DFT results

tetragonal (P42/nmc) ZrO2 with Y on 3.12% of the cation sites, Gd on 3.12% of the cation sites and compensating vacancies on 1.56% of the O sites, stress-free, one quasi-random Zr30YGdO63 cell by r2SCAN meta-GGA (remark: not checked against measurements) → shortest lattice parameter of the pseudocubic cell 5.111 angstrom, second-longest pseudocubic lattice parameter 5.117 angstrom, longest pseudocubic lattice parameter 5.209 angstrom
antipolar orthorhombic Pbca ZrO$_2$ with an uncompensated oxygen-vacancy concentration of 3.12% of O sites, Zr$_{32}$O$_{62}$ cell, energetically most favorable orientation of this phase when held to the polar phase's (111) plane at -2% equibiaxial strain by r2SCAN+rVV10 (remark: not checked against measurements) → shortest lattice parameter of the pseudocubic cell 5.004 angstrom, second-longest pseudocubic lattice parameter 5.025 angstrom, longest pseudocubic lattice parameter 5.223 angstrom
Tm-doped antipolar orthorhombic Pbca Hf$_{0.5}$Zr$_{0.5}$O$_2$ with 18.8% Tm on the cation sites and 4.69% charge-compensating O vacancies on the O sites, stress-free, Hf$_{13}$Zr$_{13}$Tm$_6$O$_{61}$ SQS supercell, one configuration by r2SCAN meta-GGA (remark: not checked against measurements; a more distorted form of the stress-free antipolar phase is lower) → shortest lattice parameter of the pseudocubic cell 5.107 angstrom, second-longest pseudocubic lattice parameter 5.148 angstrom, longest pseudocubic lattice parameter 5.228 angstrom
polar orthorhombic (Pca21) ZrO2 with Ga on 6.25% of the cation sites and compensating vacancies on 1.56% of the O sites, clamped to the polar phase's (111) plane at 0% biaxial strain, in its own lowest orientation, one quasi-random Zr30Ga2O63 cell by r2SCAN+rVV10 (remark: not checked against measurements) → shortest lattice parameter of the pseudocubic cell 5.050 angstrom, second-longest pseudocubic lattice parameter 5.071 angstrom, longest pseudocubic lattice parameter 5.264 angstrom
antipolar orthorhombic (Pbca) HfO2 with Al on 6.25% of the cation sites, Gd on 6.25% of the cation sites and compensating vacancies on 3.12% of the O sites, stress-free, one quasi-random Hf28Al2Gd2O62 cell by DFT (PBEsol) (remark: not checked against measurements) → shortest lattice parameter of the pseudocubic cell 5.019 angstrom, second-longest pseudocubic lattice parameter 5.055 angstrom, longest pseudocubic lattice parameter 5.196 angstrom
polar Pca2₁ ZrO$_2$ containing Sr on 6.25% of cation sites together with compensating O-site vacancies on 3.12% of O sites, coherent with the (001) plane of the polar phase at -2% biaxial strain, in its own most stable orientation, one SQS supercell (Zr$_{30}$Sr$_2$O$_{62}$) by r2SCAN meta-GGA (remark: not checked against measurements) → shortest lattice parameter of the pseudocubic cell 4.977 angstrom, second-longest pseudocubic lattice parameter 5.203 angstrom, longest pseudocubic lattice parameter 5.334 angstrom
monoclinic HfO$_2$, space group P21/c, with Ba on 6.25% and W on 6.25% of cation sites, stress-free, Hf$_{28}$Ba$_2$W$_2$O$_{64}$ SQS supercell, one configuration by r2SCAN+rVV10 (remark: not checked against measurements) → shortest lattice parameter of the pseudocubic cell 5.166 angstrom, second-longest pseudocubic lattice parameter 5.173 angstrom, longest pseudocubic lattice parameter 5.387 angstrom
monoclinic (P21/c) HfO2 with Sr on 3.12% of the cation sites and W on 3.12% of the cation sites, stress-free, one quasi-random Hf30SrWO64 cell by HSE06 hybrid DFT (remark: not checked against measurements) → shortest lattice parameter of the pseudocubic cell 5.142 angstrom, second-longest pseudocubic lattice parameter 5.184 angstrom, longest pseudocubic lattice parameter 5.313 angstrom